DFT results

Calculations on As incorporated on the O sublattice in wurtzite ZnO (space group P6$_3$mc) (charge 0, spin 1/2, about Cs symmetry, nucleus: Zn with 3 O at 1.95 to 1.97 Å and 1 As at 2.33 Å, 2.33 Å from the atom with the most spin) with DD-PBE0 on HSE06 geometries (remark: the isotropic part lacks core polarization) yield an a$_{iso}$(⁶⁷Zn) of 9.00 MHz and a b(⁶⁷Zn) (hyperfine convention A∥ = a + 2b) of 4.31 MHz. With r2SCAN on HSE06 geometries, we obtain for the complex formed by H at an interstitial site and a Ga vacancy defect in indium gallium zinc oxide (InGaZnO$_4$) (space group P2/m) (Ga and Zn ordered in rows, charge -1, spin 1/2, about C1 symmetry, nucleus: Zn with 4 O at 1.96 to 2.00 Å, 2.0 Å from the atom with the most spin) (remark: this charge is never the stable one; the isotropic part lacks core polarization) an a$_{iso}$(⁶⁷Zn) of -17.4 MHz and a b(⁶⁷Zn) (hyperfine convention A∥ = a + 2b) of -2.31 MHz.